Calculated properties

Calculations on In(101)/Cd(0001) with r²SCAN+rVV10 yield a work of interfacial separation of 0.881 J m⁻², a shortest nearest-neighbor distance across the interface of 3.03 Å and a V_CPD of -0.0175 eV.
Calculations on P6/mmm TiB2(0001) on R-3m Ca2Pt3O8(0001) with r²SCAN+rVV10 (remark: this method failed a lab check: work of separation) yield a work of interfacial separation of 6.49 J m⁻².
Calculations on Nd2O3(0001)/Ge(111) with r²SCAN+rVV10 yield a work of interfacial separation of 0.545 J m⁻², a shortest nearest-neighbor distance across the interface of 1.90 Å and a dipole-induced potential shift at the interface of -2.45 eV.
Calculations on Fm-3m ZrO2(110) on Cmc21 Ge2ON2(110) with r²SCAN+rVV10 yield a work of interfacial separation of 2.13 J m⁻², a shortest nearest-neighbor distance across the interface of 1.77 Å and a dipole-induced potential shift at the interface of -2.14 eV.